- Ta3Mn (space group Pm-3n), Nb substituting for Ta, 1 in 24: r2SCAN+rVV10 DOS near E_F (about ±0.4 eV) 0.993 states/eV per atom
- HfZr2TaSe8 (space group P2/m), neutral Zr monovacancy (V_Zr) (site 1 of 2), 24 atoms per supercell: rev-vdW-DF2 DOS near E_F (about ±0.4 eV) 0.559 states/eV per atom
- YIr4B4 (space group P42/n), S substituting for B, 1 in 16: r2SCAN DOS near E_F (about ±0.4 eV) 0.296 states/eV per atom
- Ta4CoAl (space group P4/mcc), neutral Co on the Al site (Co_Al), 24 atoms per supercell: r2SCAN DOS near E_F (about ±0.4 eV) 0.859 states/eV per atom